Formula  Space group  Method  R at λ = 450 nm [%]  R at λ = 550 nm [%]  R at λ = 633 nm [%]  R at λ = 650 nm [%]
Ir₂VGa  I4/mmm  r2SCAN  61  56  54  54
Sc4PtAg2In  R-3m  r2SCAN  39  43  44  44
Pd4Pt2Zn  C2/m  r2SCAN  65  70  73  74
SrInGe  C2/m  r2SCAN  55  55  54  53
La₃Mg₂Au₂Si₄  Immm  r2SCAN  49  51  50  50
SrNiGaGe₂  I4̄m2  r2SCAN  43  55  57  57
HfNbB₄  P6/mmm  r2SCAN  44  53  62  61
Ca2PtB10  Pbam  r2SCAN  44  41  42  42